CuC10N3H9Cl2 [No. 5] was studied in r2SCAN+rVV10 shifted to the HSE06 gap, where its calculated onset above band gap equals 0.06 eV, its onset of direct absorption at 10 per μm equals 4.42 eV, its direct absorption at 589 nm equals 0.00 per μm and its efficiency of an ideal solar cell 0.5 μm thick by direct absorption equals 7.1 %.